Calculated properties

| Formula | Symmetry | Case | Functional | Remark | Result | lab value |
|---|---|---|---|---|---|---|
| ZrPtSn | F-43m | (100) surface, ending in Pt over ZrSn and, on the other side, ending in ZrSn over Pt | r2SCAN | - | average surface energy 2.02 J/m^2; mean surface stress (fxx + fyy)/2 (tension positive) 1.5 N/m | - |
| La5NO2S4 | C2/m, #12 | Va_N, in the growth regime where the defect forms most readily | r2SCAN with HSE06 band edges | further charges may be stable | E_f(q = +3, EF = E_VBM) -3.48 eV; E_f(q = +2, EF = E_VBM) -2.43 eV; E_f(q = +1, EF = E_VBM) -0.45 eV | - |
| cubic yttrium sesquioxide | Ia-3, #206 | H_i–Si_Y center | HSE06 | - | metastable charge-state transition level (2+/+) referenced to the VBM 4.62 eV; metastable charge-state transition level (2+/+) under the CBM 1.04 eV; metastable charge-state transition level (+/0) referenced to the VBM 2.50 eV; metastable charge-state transition level (+/0) under the CBM 3.16 eV; metastable charge-state transition level (0/-) referenced to the VBM 5.23 eV; metastable charge-state transition level (0/-) under the CBM 0.43 eV | - |
| beta-iron monoboride (100) | - | top layer Fe, then B | r2SCAN | - | E_vac − EF 3.76 eV | FeB (Pnma): work function = 3.6 eV |
| β-AgVO3 | Cm | C on O's site, site 2a at 0.43 0 0.85 | r2SCAN with HSE06 band edges | - | free-to-bound emission linewidth at 300 K (electron capture in charge state +2) 0.42 eV | - |
| Ca3Al2Ge2 | Immm | neutral Al vacancy, Al-rich | r2SCAN | - | ΔEf 1.44 eV | - |
| Ba2C6MgN6O6 | R-3, #148 | Va_O | HSE06 | further charges may be stable | charge-state transition level (2+/+) referenced to the VBM 0.66 eV; charge-state transition level (2+/+) under the CBM 5.03 eV; charge-state transition level (+/0) referenced to the VBM 2.26 eV; charge-state transition level (+/0) under the CBM 3.43 eV; charge-state transition level (0/-) referenced to the VBM 5.33 eV; charge-state transition level (0/-) under the CBM 0.36 eV | - |
| full-Heusler Co2CrGa | - | Va_Cr^{0}, Cr-rich | r2SCAN | ends as Co on Cr's site beside a vacancy of Co | formation energy without structural relaxation 2.63 eV; net moment change 3.7 μ_B | - |